When Sc2Ge5 (space group Imma) is calculated with r²SCAN, the ρ is 5.18 g/cm3, the cohesive energy is 4.34 eV/atom and the Fermi-level density of states is 0.32 per eV per atom. We ran r²SCAN on Sr2BiAlO5 (space group P21) and found that its ρ is 5.74 g/cm3 and its cohesive energy is 5.28 eV/atom. When CdFe2S4 (space group I-4) is calculated with r²SCAN, the ρ is 3.70 g/cm3 and the cohesive energy is 3.76 eV/atom. We ran r²SCAN on Ag2ScRuO5 (space group Cm) and found that its ρ is 6.14 g/cm3, its E_hull (compound itself excluded from the hull) is 20 meV per atom, its cohesive energy is 4.90 eV/atom and its Fermi-level density of states is 0.17 per eV per atom. We ran r2SCAN+U on Ni2TiO4 (space group Fd-3m) and found that its ρ is 5.23 g/cm3. When Zn2InN (space group P1) is calculated with r²SCAN, the ρ is 6.99 g/cm3, the E_hull (compound itself excluded from the hull) is 38 meV per atom, the cohesive energy is 2.54 eV/atom and the Fermi-level density of states is 0.13 per eV per atom. We ran r²SCAN on Cu2RuO5 (space group P2/m) and found that its ρ is 6.25 g/cm3, its E_hull (compound itself excluded from the hull) is 79 meV per atom, its cohesive energy is 4.31 eV/atom and its Fermi-level density of states is 0.16 per eV per atom. We ran r²SCAN on CaZnOTe (space group P63mc) and found that its ρ is 4.83 g/cm3, its E_hull (compound itself excluded from the hull) is 115 meV per atom and its cohesive energy is 3.95 eV/atom. When RhO(OH) (space group R3m) is calculated with r2SCAN+rVV10, the ρ is 6.15 g/cm3 and the cohesive energy is 4.46 eV/atom. We ran r²SCAN on Ba2Ag2WTe5 (space group R-3m) and found that its ρ is 6.51 g/cm3, its E_hull (compound itself excluded from the hull) is 263 meV per atom, its cohesive energy is 3.58 eV/atom and its Fermi-level density of states is 0.37 per eV per atom. We ran r²SCAN on B4O3N2 (space group Fdd2) and found that its ρ is 2.20 g/cm3, its E_hull (compound itself excluded from the hull) is 35 meV per atom and its cohesive energy is 6.75 eV/atom. We ran r²SCAN on Cs2MgGe4 (space group F-43m) and found that its ρ is 4.27 g/cm3, its E_hull (compound itself excluded from the hull) is 43 meV per atom and its cohesive energy is 2.89 eV/atom.